| formula | symmetry | case | theory | substitution energy [eV] |
|---|---|---|---|---|
| Mn5Si3-type Y5Si3 | - | Sb_Si center, substituted fraction x = 1/12 | HSE06 | -0.80 |
| Zn2PN3 | Cmc21 | Ge_P center, substituted fraction x = 1/6 | PBEsol | 3.00 |